According to DD-RSH-CAM, a Fe interstitial defect (Feᵢ) in β-SiC (remark: a lower state may be missing; less sure for a partly filled d or f shell; a charge may not be stable; this method missed its lab check) has a (3+/2+) level relative to the valence band maximum of 1.24 eV, a (3+/2+) level's depth below the conduction band minimum of 1.20 eV, a (2+/+) level relative to the valence band maximum of 1.45 eV, a (2+/+) level's depth below the conduction band minimum of 0.99 eV, a (+/0) level relative to the valence band maximum of 1.60 eV and a donor ionization energy (+/0) of 0.85 eV.